Computed values

We ran r²SCAN on PdTeSe (P2$_{1}$3) and found that its mass per unit volume is 7.67 g/cc, its E$_{compound}$ − E$_{competing}$ phases is 38 meV/atom, its E$_{coh}$ is 3.26 eV per atom and its electronic density of states at the Fermi level N(E$_{F}$) is 0.59 per eV per atom.
When Ni3UO6 (R3) is calculated with r2SCAN+U, the enthalpy of formation is -1.97 eV per atom.
We ran r²SCAN on nordenskiöldine (CaSn(BO$_{3}$)$_{2}$) (remark: without LO-TO splitting) and found that its highest Γ-point phonon frequency is 1241 cm⁻¹.
We ran r2SCAN+rVV10 on MgB4O7 (R-3) and found that its enthalpy of formation is -2.70 eV per atom.
We ran r2SCAN+rVV10, from the optical spectrum on BaPb$_{2}$Sb (P4/mmm) and found that its Drude plasma frequency is 5.78 eV.
When NbBe$_{12}$ (I4/mmm) is calculated with r2SCAN, from the Fermi surface, the average unscreened plasma frequency is 4.70 eV.
When SrPt$_{3}$As (P4mm) is calculated with GGA-PBE, the volume per atom is 19.8 Å3/atom.
We ran r²SCAN on Sr$_{2}$Mg$_{7}$As$_{6}$ (R$\bar{3}$) and found that its mass per unit volume is 3.69 g/cc, its E$_{compound}$ − E$_{competing}$ phases is 35 meV/atom and its E$_{coh}$ is 3.19 eV per atom.
We ran r2SCAN+rVV10 on La$_{3}$Th (P2$_{1}$/m) and found that its net magnetic moment μ is 0.00 μB/atom.
We ran HSE on Sr2ScAsS2 (I4/mmm) and found that its net magnetic moment μ is 0.00 μB/atom.
We ran r2SCAN+rVV10 on NaYMgSb$_{2}$ (P3m1) and found that its mass per unit volume is 4.47 g/cc, its E$_{compound}$ − E$_{competing}$ phases is 124 meV/atom and its E$_{coh}$ is 3.40 eV per atom.
When Li$_{2}$AgGe$_{2}$ (I4$_{1}$/amd) is calculated with r²SCAN, the volume per atom is 17.0 Å3/atom.
When NiAlSi (F$\bar{4}$3m) is calculated with r²SCAN, the mass per unit volume is 4.59 g/cc, the E$_{compound}$ − E$_{competing}$ phases is -10 meV/atom, the E$_{coh}$ is 4.83 eV per atom and the electronic density of states at the Fermi level N(E$_{F}$) is 0.33 per eV per atom.
When BaGaSiH (P3m1) is calculated with r2SCAN+rVV10, the net magnetic moment μ is 0.00 μB/atom.
When Pb$_{2}$ZrTiO$_{6}$ (R3) (wavelength: 1064) is calculated with at 1064 nm, r2SCAN carried to HSE06's gap by Miller's rule, the effective nonlinear optical coefficient at 1064 nm maximized over phase-matching directions is 2.38 pm/V, the phase-matched second-harmonic figure of merit d_eff²/n³ at a fundamental wavelength of 1064 nm is 0.40 pm²/V², the Kurtz–Perry effective NLO coefficient d$_{KP}$ at a fundamental wavelength of 1064 nm is 7.22 pm/V and the max. d$_{SHG}$ (all polarizations parallel, λ = 1064 nm) is 12.75 pm/V.
When Sr$_{2}$CaF$_{6}$ (Immm) is calculated with r²SCAN, the mass per unit volume is 3.99 g/cc, the E$_{compound}$ − E$_{competing}$ phases is 12 meV/atom and the E$_{coh}$ is 5.45 eV per atom.
We ran PBEsol, harmonic on HfOs (Pm$\bar{3}$m) and found that its PBEsol frequency of the lowest zone-center optical mode (imaginary given as negative) is 157 cm⁻¹, its PBEsol wavenumber of the highest mode at q = 0 with no LO-TO correction is 157 cm⁻¹, its PBEsol-calculated frequency of the lowest-lying cell-doubling phonon (negative for an unstable mode) is 106 cm⁻¹, its PBEsol minimum phonon frequency ω$_{min}$ (negative if imaginary, otherwise set to 0) is 0 cm⁻¹, its maximum phonon frequency (PBEsol) is 219 cm⁻¹ and its average phonon frequency (PBEsol) is 145 cm⁻¹.
When NaBiSe2 (I41/amd) is calculated with r2SCAN, of the electrons alone, at long wavelengths, the birefringence Δn is 1.875 and the optical refractive index is 4.471.
We ran DFT-LDA on Li$_{6}$Cu$_{8}$Cd$_{15}$ (R$\bar{3}$m) and found that its enthalpy of formation is -0.14 eV per atom.
When AuGaO$_{3}$ (Pmma) is calculated with r2SCAN+rVV10, the mass per unit volume is 8.05 g/cc, the E$_{compound}$ − E$_{competing}$ phases is 124 meV/atom and the E$_{coh}$ is 4.11 eV per atom.
When Rb2PdS2 (Immm) is calculated with HSE, the computed bandgap energy is 2.28 eV.
We ran Boltzmann equation in PET-OMAD, on a structure that the potential relaxed and DFT didn't on PdAu2O4 (P4/m) (temperature: 300) and found that its wave-like tunneling fraction of κ$_{L}$ at 300 K from the Boltzmann transport equation with a machine learning potential is 0.0 %, its 4-phonon scattering normalised by total scattering for heat-transporting modes at 300 K (phonon Boltzmann equation, MLFF) is 6 % and its phonon MFP at 50% of cumulative κ$_{L}$ at 300 K from the Boltzmann transport equation with an MLIP is 137.9 nm.
We ran HSE on Cs2AlH5 (I4mm) and found that its computed bandgap energy is 2.62 eV.
When Li$_{2}$ZnCl$_{4}$ (I$\bar{4}$2m) is calculated with r²SCAN, the high-frequency relative permittivity is 2.61.